Computed values

| compound | symmetry | case | theory | remark | result |
|---|---|---|---|---|---|
| Ba2ZrTiO6 | Pmm2 | -0.75% uniaxial strain along [001] | WC | doubtful | directional harmonic mean hole mass ⟨1/m$_{h}$*⟩⁻¹ 1.237 mₑ |
| In1 La2 O6 Sc1 | R3, rhombohedral | - | PBE | - | directional harmonic mean hole mass ⟨1/m$_{h}$*⟩⁻¹ 1.935 mₑ |
| LiNbO3-type MgSiO$_{3}$ | - | - | RPBE | - | directional harmonic mean hole mass ⟨1/m$_{h}$*⟩⁻¹ 1.892 mₑ |
| C2 Si1 Ti1 | P3m1, trigonal | - | AM05 | doubtful | directional harmonic mean hole mass ⟨1/m$_{h}$*⟩⁻¹ 0.709 mₑ |
| Nb1 O4 Sc1 | P-4m2, tetragonal | - | revTPSS | - | directional harmonic mean hole mass ⟨1/m$_{h}$*⟩⁻¹ 1.216 mₑ |
| Au1 K5 P1 Sb1 | P6$_{3}$mc, hexagonal | - | PBE | - | directional harmonic mean hole mass ⟨1/m$_{h}$*⟩⁻¹ 2.128 mₑ |
| S3 Se5 W4 | Pm, monoclinic | - | LDA | - | directional harmonic mean hole mass ⟨1/m$_{h}$*⟩⁻¹ 0.777 mₑ |
| Al2 Bi2 Ga2 S9 | Pbam, orthorhombic | - | PBE+D3(BJ) | - | directional harmonic mean hole mass ⟨1/m$_{h}$*⟩⁻¹ 1.954 mₑ |
| Bi1 Ca1 Sc1 Se2 Te2 | P2/m, monoclinic | - | optB88-vdW | - | directional harmonic mean hole mass ⟨1/m$_{h}$*⟩⁻¹ 0.425 mₑ |
| Ge1 Sb2 Sc2 Se7 | P-3m1, trigonal | under biaxial strain of +1.5% in the (0001) plane | rev-vdW-DF2 | doubtful | directional harmonic mean hole mass ⟨1/m$_{h}$*⟩⁻¹ 0.771 mₑ |
| Cd1 F12 Pt2 Zn1 | P-1, triclinic | under biaxial strain of -3% in the (001) plane | PBE | doubtful | directional harmonic mean hole mass ⟨1/m$_{h}$*⟩⁻¹ 3.322 mₑ |
| Al2 In1 N4 Sc1 | Pm, monoclinic | +3.6% uniaxial strain parallel to [010] | PBE | doubtful | directional harmonic mean hole mass ⟨1/m$_{h}$*⟩⁻¹ 1.173 mₑ |
| Br1 Cu1 Hg1 S1 | Pmma, orthorhombic | (100) plane strained biaxially by +3%, remaining dimensions unchanged | PBE | doubtful | directional harmonic mean hole mass ⟨1/m$_{h}$*⟩⁻¹ 1.104 mₑ |
| tetragonal BaTiO$_{3}$ | P4mm, tetragonal | under biaxial strain of +1.2% in the (110) plane | PBE | doubtful | directional harmonic mean hole mass ⟨1/m$_{h}$*⟩⁻¹ 1.337 mₑ |
| Al8 As5 Sb3 | Cm, monoclinic | - | r²SCAN | - | directional harmonic mean hole mass ⟨1/m$_{h}$*⟩⁻¹ 0.239 mₑ |
| Ga4AlPAs4 | Cm | +1.5% biaxial strain in the (001) plane | PBEsol | - | directional harmonic mean hole mass ⟨1/m$_{h}$*⟩⁻¹ 0.117 mₑ; ΔE vs. the undeformed cell 4.144 meV/atom; half-trace of the in-plane stress tensor (compression negative) 1.962 GPa |
| half-Heusler ScNiSb | - | - | PBE | doubtful: the gap is so narrow that the bands may be inverted | directional harmonic mean hole mass ⟨1/m$_{h}$*⟩⁻¹ 0.341 mₑ |
| rhombohedral Al$_{4}$C$_{3}$ | - | -1.2% uniaxial strain parallel to [1-100] | revPBE+D3(BJ) | - | directional harmonic mean hole mass ⟨1/m$_{h}$*⟩⁻¹ 0.737 mₑ |
| InGaAl2O6 | Cm | +4.5% biaxial strain in the (100) plane | PBE+D3(BJ) | doubtful | directional harmonic mean hole mass ⟨1/m$_{h}$*⟩⁻¹ 3.078 mₑ |
| Hf1 Pt1 S2 Se2 | P2/m, monoclinic | - | rev-vdW-DF2 | - | directional harmonic mean hole mass ⟨1/m$_{h}$*⟩⁻¹ 0.525 mₑ; isotropic shear modulus μ (Hill approximation) 21.33 GPa; Young's modulus E in the Hill approximation 54.02 GPa |
| O9 Pb3 Sn1 Ti2 | Pm, monoclinic | (001) plane strained biaxially by +2.25%, remaining dimensions unchanged | LDA+U | - | directional harmonic mean hole mass ⟨1/m$_{h}$*⟩⁻¹ 0.669 mₑ |
| HfTi3O8 | Immm | - | PBE | - | directional harmonic mean hole mass ⟨1/m$_{h}$*⟩⁻¹ 2.571 mₑ |
| GaAlP2 | P3m1 | -0.5% uniaxial strain along [0001] | GLLB-SC | - | directional harmonic mean hole mass ⟨1/m$_{h}$*⟩⁻¹ 0.377 mₑ |
| O8 Ti3 Zr1 | Cm, monoclinic | - | r²SCAN | doubtful | directional harmonic mean hole mass ⟨1/m$_{h}$*⟩⁻¹ 4.393 mₑ |
| H2 Li1 Rb1 | P4/mmm, tetragonal | - | PBE | - | directional harmonic mean hole mass ⟨1/m$_{h}$*⟩⁻¹ 0.720 mₑ; isotropic shear modulus μ (Hill approximation) 11.94 GPa; Young's modulus E in the Hill approximation 28.84 GPa; second-order elastic constant C$_{11}$ 30.55 GPa; second-order elastic constant C$_{12}$ 9.30 GPa |
| Ga4 S3 Se1 | - | freestanding sheet, uniaxially strained in-plane by +1.6%, normal to a shortest lattice vector, remaining dimensions unchanged | r2SCAN+D3(BJ) | doubtful | directional harmonic mean hole mass ⟨1/m$_{h}$*⟩⁻¹ 2.475 mₑ |
| Ba2 O6 Sn1 Zr1 | P4/mmm, tetragonal | - | RPBE | - | directional harmonic mean hole mass ⟨1/m$_{h}$*⟩⁻¹ 1.206 mₑ |
| S7 Se1 Sn4 | P3m1, trigonal | +1.5% uniaxial strain parallel to [0001] | PBEsol+D3(BJ) | - | directional harmonic mean hole mass ⟨1/m$_{h}$*⟩⁻¹ 0.532 mₑ |
| Al1 N2 Y1 | R-3m, rhombohedral | at 12 GPa | PBEsol | - | directional harmonic mean hole mass ⟨1/m$_{h}$*⟩⁻¹ 0.448 mₑ |
| Al1 N6 Sc5 | R32, rhombohedral | - | TPSS | - | directional harmonic mean hole mass ⟨1/m$_{h}$*⟩⁻¹ 0.383 mₑ |
| TlInI2 | P4/mmm | - | PBEsol | doubtful | directional harmonic mean hole mass ⟨1/m$_{h}$*⟩⁻¹ 0.242 mₑ |
| Ge1 O4 Si1 | I4$_{1}$md, tetragonal | - | LDA | - | directional harmonic mean hole mass ⟨1/m$_{h}$*⟩⁻¹ 1.303 mₑ |